compound	symmetry	case	theory	remark	result
FeGaMn2	F-43m	-	HSE06 hybrid DFT	doubtful	volume 15 Å³ per atom
sulvanite Cu3NbTe4	P-43m	-	PET-MAD-S 1.6 (machine-learned potential)	-	volume 26 Å³ per atom
HfCr2SiC4	P3m1	-	vdW-DF3-opt1	-	volume 11 Å³ per atom
Be2HgZnSe4	P3m1	-	PET-OMat-S+D3(BJ) (machine-learned potential)	-	formation energy -0.5 eV per atom
MgCdHg2Te4	Cm	-	r2SCAN meta-GGA	-	theoretical smallest direct gap 0.418 eV
Al2CuMo	P4/mmm	-	MS2	-	density of states within about 0.2 eV of the Fermi level 0.394 states/eV per atom; mean Fermi velocity 4.718 10⁵ m/s; spin polarisation near the Fermi level 32.41 %; largest spin moment on one atom 0.482 μB
Al3InN3P	Amm2	on the lattice of GaAl3N3P	r2SCAN meta-GGA	without LO-TO splitting	highest zone-center phonon frequency 645 cm⁻¹
Br5CsMgRb2	Immm	-1.5% biaxial strain in the (100) plane	DFT (PBEsol)	-	volume 35 Å³ per atom